Calculated properties

- Ca2La3Sn3 (P63/mcm), neutral Ca vacancy, 32-atom cell: DFT-LDA mean density of states in a window of roughly ±0.4 eV centred on E_F 0.509 states/eV per atom
- IrRu3Hf4 (No. 139): r2SCAN meta-GGA atomic volume 17.0 Å³ per atom
- Sn5Ge7 (No. 8), thallium at the tin position (site 2 of 5), substituted fraction x = 1/10: HISS mean density of states in a window of roughly ±0.4 eV centred on E_F 0.129 states/eV per atom
- Ta2ZrMgO8 (No. 3), fluorine at the oxygen position (site 2 of 4), substituted fraction x = 1/16: DFT (PBEsol) theoretical max. energy gap near E_F 3.469 eV, theoretical energy of the lowest unoccupied state relative to the highest occupied state 0.160 eV